Calculated properties

Within HSE06, with r²SCAN's spin-orbit correction, pyrochlore lanthanum stannate (wavelength: 193, thickness: 1200, diameter: 40, bias: 3, gap: HSE06, bands: semilocal) is found to have a calculated absorber energy bandgap (E_g) in the photodiode of 4.39 eV.
Within rev-vdW-DF2, Pb3BiAuS5 (#8) is found to have a ρ of 7.42 g/cm3 and an energy above the lowest-energy combination of other phases of 41 meV/atom.
Within r²SCAN+rVV10, a La5Zn2O2(100) slab (#46) is found to have a surface energy per unit area of 0.92 J/m2.
Within HSE06, Zn4SeS3 (P-43m) (temperature: 300) is found to have a BTE-predicted c-direction phonon thermal conductivity κ_ph at 300 K in HSE06 of 20.21 W/(m K).
Be5Se4S (R3m) was studied in r²SCAN+rVV10, where its ρ equals 3.95 g/cm3, its energy above the lowest-energy combination of other phases equals 11 meV/atom and its cohesion energy equals 4.32 eV per atom.
W2Tc5Ge2 (#156) was studied in PBEsol, where its K_0 equals 289 GPa.
Within r²SCAN+rVV10, cadmium germanium arsenide (CdGeAs2) (#33) is found to have a volume per atom of 24.9 Å³/atom.
Ga2PSe (#186) was studied in r²SCAN+rVV10, where its shear modulus of elasticity equals 28 GPa and its Young's modulus E equals 71 GPa.
Within AMSET without the carriers' screening of phonons (r²SCAN's bands fitted to HSE06's, with spin-orbit coupling), Sr2AuSb (#225) (temperature: 300, bands: hse06, carriers: electrons, doping: 19) is found to have a S (AMSET, n_e = 10¹⁹ cm⁻³, T = 300 K) of -254 uV/K, a peak n-type thermoelectric power factor S²σ at 300 K from AMSET of 61.8 μW/(cm K²), an AMSET-calculated best-axis power factor (PF) at 300 K, maximized over electron concentration of 61.8 μW/(cm K²), an AMSET peak σS² along the most favourable axis divided by σS² along the least favourable axis at equal n-type doping and 300 K of 1.0 and a maximum n-type thermoelectric figure of merit at 300 K for an assumed κ_L of 0.68.
Within PBEsol, Hf7SnO16 (#119) (remark: without LO-TO splitting) is found to have a highest Γ-point phonon frequency of 725 cm^-1.
Within HSE06, YCuO3 (#62) (temperature: 300) is found to have a BTE-predicted c-direction phonon thermal conductivity κ_ph at 300 K in HSE06 of 7.60 W/(m K).
zinc antimonite (ZnSb2O4) (#135) was studied in Meep, on r²SCAN+rVV10 with the gap of HSE06, where its WGP extinction ratio at 193 nm equals 29.9 dB and its TM transmittance of the wire-grid polarizer at 193 nm equals 29 %.